First-principles data

| compound | space group | case | method | volume [Å³/atom] |
|---|---|---|---|---|
| K2CuFeH6 | P4/mmm | - | PET-OMat-S (machine-learned potential) | 11.3 |
| cadmium selenide | P6₃mc, No. 186 | - | PET-MAD-S 1.6 (machine-learned potential) | 28.8 |
| ordered YSc₀.₅In₀.₅N₂ | Cm, No. 8 | -2.25% [100] uniaxial strain | DFT (PBE) | 13.4 |
| intermetallic AgNi₂Sn | Pmm2, No. 25 | - | MACE-MPA-0 (machine-learned potential) | 15.0 |